First-principles data

Compound, System, Functional, Remark, Result
"α-Al2O3 (0001) (hydroxylated, bridging OH: 15.3 nm⁻²)", "O atom (in C6H14O3V; bonded to V; accepting an H bond from O) of the adsorbed product of the step O-H* + VO(OiPr)3 → O-VO(OiPr)2* + iPrOH, surface coverage 0.73 nm⁻²", PBEsol ΔSCF on r²SCAN+rVV10 geometries, "not checked against measurements; the product may have lower forms; less sure, as electrons probably drifted into a level that the hole pulls down", core-level O 1s binding-energy shift (relative to O bonded to V in gaseous VO(OiPr)3) -1.24 eV
amorphous-phase Na2Si2O5, "one N2 molecule, energetically preferred site in one glass model, centered 2.44 Å from the nearest atom of the unperturbed network, closest approach N–Na at 2.48 Å", r²SCAN on r²SCAN+rVV10 geometries, not checked against measurements; a learned potential made the glass, "solution energy (from the free gas, negative if bound) 0.17 eV"
"Al2O3-covered, cation-terminated In0.5Ga0.5As(001)", Ga atom (bonded to 1 O at 1.83 Å and 2 As at 2.45 to 2.47 Å; 3.2 Å from the defect's centre; 0.6 Å into the In0.5Ga0.5As from the interface) at an O vacancy (charge 0; 0.8 Å into the amorphous Al2O3 from the interface) in a stack, r²SCAN ΔSCF on HSE06 geometries, atoms' shifts narrowly missed their lab check; one small model of the interface; the alloy is an ordered stand-in; atoms move off their sites, core-level Ga 2p binding-energy shift (relative to the same atom without the defect) 0.09 eV
bare Al0.5Ga0.5N(10-10), "reaction Ga(CH3)3(g) → Ga(CH3)2* + CH3* (dissociative adsorption; Ga(CH3)2 goes to the N atom and CH3 to the Ga atom) at two bonded surface atoms (bare Ga and bare N), lateral cell area of 1.27 nm²", r²SCAN+rVV10, one random arrangement of the alloy, zero-point correction to the adsorption energy before reaction 0.08 eV; zero-point correction to the reaction energy (from the separated reactants to the product) 0.08 eV
amorphous In-Ga-O with In:Ga = 3:1, "O atom (bonded to 3 In and 1 Ga; 2.94 Å from the defect) at an O vacancy holding one H (charge -1; as H on metal; the missing O was bonded to 3 In and 1 Ga; nearest metals In at 2.1 Å, In at 2.2 Å, Ga at 2.5 Å, In at 2.7 Å and In at 3.6 Å)", HSE06 on r²SCAN geometries, "such values missed their lab check; a learned potential made the glass; it may ionize in a larger cell; metals trap two of the electrons, and in HSE06 such forms are almost never as stable as charge +1", quadrupole coupling C_Q of ¹⁷O 2.09 MHz
fluorinated m-HfO2(-111) slab with 18.3 F atoms per nm² of surface, "surface Hf atom (bonded to 4 F and 4 O; 2.2 Å below the adsorbate-free surface's top heavy atom) beside intact adsorbed MoF6, surface coverage 0.76 nm⁻²", r²SCAN ΔSCF on r²SCAN+rVV10 geometries, "its lab check passed, but had no case like this; the surface is metastable, as it has a lower form; its calibration, in a metal, may not carry over; a bond of the surface opens; less sure for a transition metal in a compound", "core-level Hf 4f7/2 binding energy (from the vacuum level of the adsorbate-free surface, calibrated to one measured line) 24.82 eV"
amorphous Ga-Zn-O with Ga:Zn = 1:1, "Ga atom (neighbours O at 1.84, 1.84, 1.85 and 1.95 Å; H at 1.96 Å; nearest metal Zn at 2.84 Å; 1.96 Å from the defect) at an O vacancy with one H 2.5 Å away (charge 0; as H on metal; the missing O was bonded to 1 Ga and 2 Zn; the metals nearest to the vacant site are Ga at 1.6 Å, Zn at 1.7 Å, Zn at 2.3 Å, Ga at 3.2 Å and Ga at 3.4 Å)", DFT (r2SCAN), a learned potential made the glass; this form is never the stable one in HSE06, net s spin on the atom (in its PAW sphere) -0.001 electrons; net p spin on the atom (in its PAW sphere) 0.001 electrons; net d spin on the atom (in its PAW sphere) 0.003 electrons
V diffusion in bulk hcp Ru, -, RPBE, the same calculation in r2SCAN missed its lab check, migration barrier of the pair of substitutional V and a vacancy on Ru sites 2.00 eV